Calculated properties

Within RPBE, the Σ19 (116)[1-10] symmetric tilt grain boundary in bcc Ta (remark: not checked against measurements) is found to have a work of separation of 3.68 J/m².